Simulation summary

Task: estimate the PET-OMat-S (machine-learned potential) result for GdScCu4 (Pmma) (1/1 SL).
Answer: formation energy from the elements -0.2 eV per atom